DFT results

According to r2SCAN+U, Ca4Fe9O17 in P1 (remark: the magnetic order is undecided) has a net moment of 0.00 μB/atom.